Ag3 Ti1 (I4/mmm, No. 139) | PBEsol | longitudinal wave velocity of the polycrystalline aggregate 4.439 km s⁻¹ | polycrystalline transverse sound velocity 2.104 km s⁻¹ | Debye temperature Θ<sub>D</sub> from the average sound velocity 277.0 K
B6 Ta4 V1 (Cmmm, No. 65) | r2SCAN | ΔH<sub>f</sub> -0.8 eV atom⁻¹